We ran DFT-r2SCAN on oxygen at an interstitial site paired with a carbon-on-silicon antisite defect in 4H-SiC (in its lowest form at each charge) (remark: not checked against measurements) and found that its lowest principal value of the force dipole tensor at defect charge q = 0 (positive when it dilates the crystal) is -12.1 eV, its P2 (q = 0), elastic dipole tensor eigenvalue with P1 ≤ P2 ≤ P3 (positive for expansion) is -6.1 eV and its highest principal component of the elastic dipole tensor, P_max (charge state 0, positive for expansion of the host) is 15.8 eV.
We ran DFT-HSE06 on a substitutional tantalum impurity at the hafnium site in monoclinic HfZrO4 in No. 7 (an ordered alloy, in its lowest form at each charge) (remark: the supercell may bias an open shell's anisotropy; not checked against measurements) and found that its minimum eigenvalue of the elastic dipole tensor P(q = -1), electron chemical potential at the VBM (positive for a defect that expands the host) is -1.8 eV, its intermediate principal value of the force dipole tensor (elastic dipole, positive for dilation of the crystal) in the -1 charge state, EF at the valence band top is 2.3 eV and its largest principal elastic dipole component, q = -1, Fermi level referenced to and set at the VBM (positive sign for lattice dilation) is 4.1 eV.
We ran DFT-r2SCAN on nitrogen at an interstitial site in hcp Ru in No. 194 (in the lowest form on its migration path) (remark: a rival form or path lies close; the same calculation in PBEsol missed its lab check) and found that its algebraically smallest eigenvalue of Pij, the elastic dipole tensor (positive if the crystal expands) is 17.0 eV, its intermediate principal elastic dipole component (sign convention: positive = expansive) is 17.0 eV and its elastic dipole tensor, max. principal value (> 0 for expansion) is 17.2 eV.
We ran DD-r2SCAN on a substitutional tantalum impurity at the silicon site in zinc-blende SiGe (an ordered alloy, in its lowest form at each charge) (remark: not checked against measurements) and found that its minimum eigenvalue of the elastic dipole tensor P(q = +1), electron chemical potential at the VBM (positive for a defect that expands the host) is -11.3 eV, its intermediate principal value of the force dipole tensor (elastic dipole, positive for dilation of the crystal) in the +1 charge state, EF at the valence band top is 0.0 eV and its largest principal elastic dipole component, q = +1, Fermi level referenced to and set at the VBM (positive sign for lattice dilation) is 7.7 eV.
When a substitutional iridium impurity at the aluminum site in L12 Al3Sc is calculated with DFT-PBEsol (remark: not checked against measurements), the algebraically smallest eigenvalue of Pij, the elastic dipole tensor (positive if the crystal expands) is -4.0 eV, the intermediate principal elastic dipole component (sign convention: positive = expansive) is -1.3 eV and the elastic dipole tensor, max. principal value (> 0 for expansion) is -1.3 eV.
We ran DD-r2SCAN on a substitutional antimony impurity at the gallium site in wurtzite GaN in No. 186 (in its lowest form at each charge) (remark: not checked against measurements) and found that its minimum eigenvalue of the elastic dipole tensor P(q = +2), electron chemical potential at the VBM (positive for a defect that expands the host) is 5.2 eV, its intermediate principal value of the force dipole tensor (elastic dipole, positive for dilation of the crystal) in the +2 charge state, EF at the valence band top is 11.8 eV and its largest principal elastic dipole component, q = +2, Fermi level referenced to and set at the VBM (positive sign for lattice dilation) is 11.8 eV.
We ran DFT-r2SCAN on S on Si's site in MnP-type NiSi in Pnma (remark: not checked against measurements) and found that its algebraically smallest eigenvalue of Pij, the elastic dipole tensor (positive if the crystal expands) is 1.9 eV, its intermediate principal elastic dipole component (sign convention: positive = expansive) is 2.4 eV and its elastic dipole tensor, max. principal value (> 0 for expansion) is 3.0 eV.
When nitrogen at an interstitial site in cubic In2O3 (in its lowest form at each charge) is calculated with DFT-r2SCAN (remark: the supercell may bias an open shell's anisotropy; not checked against measurements), the minimum eigenvalue of the elastic dipole tensor P(q = +1), electron chemical potential at the VBM (positive for a defect that expands the host) is 7.5 eV, the intermediate principal value of the force dipole tensor (elastic dipole, positive for dilation of the crystal) in the +1 charge state, EF at the valence band top is 10.1 eV and the largest principal elastic dipole component, q = +1, Fermi level referenced to and set at the VBM (positive sign for lattice dilation) is 15.6 eV.
We ran HSEsol on a substitutional lithium impurity at the zinc site paired with a gallium-on-zinc antisite defect in monoclinic InGaZnO4 in No. 10 (with its cations ordered, in its lowest form at each charge) (remark: not checked against measurements) and found that its lowest principal value of the force dipole tensor at defect charge q = 0 (positive when it dilates the crystal) is -5.8 eV, its P2 (q = 0), elastic dipole tensor eigenvalue with P1 ≤ P2 ≤ P3 (positive for expansion) is -4.9 eV and its highest principal component of the elastic dipole tensor, P_max (charge state 0, positive for expansion of the host) is -4.4 eV.
We ran DFT-HSE06 on hydrogen at an interstitial site paired with a substitutional fluorine impurity at the oxygen site in periclase (MgO) (in its lowest form at each charge) (remark: not checked against measurements) and found that its lowest principal value of the force dipole tensor at defect charge q = 0 (positive when it dilates the crystal) is 8.4 eV, its P2 (q = 0), elastic dipole tensor eigenvalue with P1 ≤ P2 ≤ P3 (positive for expansion) is 8.4 eV and its highest principal component of the elastic dipole tensor, P_max (charge state 0, positive for expansion of the host) is 18.3 eV.
When C on O's site next to Cl on O's site in beta-Ga2O3 in C2/m (in its lowest form at each charge) is calculated with DFT-r2SCAN (remark: not checked against measurements), the minimum eigenvalue of the elastic dipole tensor P(q = +1), electron chemical potential at the VBM (positive for a defect that expands the host) is 9.1 eV, the intermediate principal value of the force dipole tensor (elastic dipole, positive for dilation of the crystal) in the +1 charge state, EF at the valence band top is 20.0 eV and the largest principal elastic dipole component, q = +1, Fermi level referenced to and set at the VBM (positive sign for lattice dilation) is 22.1 eV.
When a substitutional copper impurity at the lanthanum site in hexagonal La2O3 (in its lowest form at each charge) is calculated with DD-r2SCAN (remark: the supercell may bias an open shell's anisotropy; not checked against measurements), the minimum eigenvalue of the elastic dipole tensor P(q = -1), electron chemical potential at the VBM (positive for a defect that expands the host) is -8.0 eV, the intermediate principal value of the force dipole tensor (elastic dipole, positive for dilation of the crystal) in the -1 charge state, EF at the valence band top is -0.5 eV and the largest principal elastic dipole component, q = -1, Fermi level referenced to and set at the VBM (positive sign for lattice dilation) is 2.1 eV.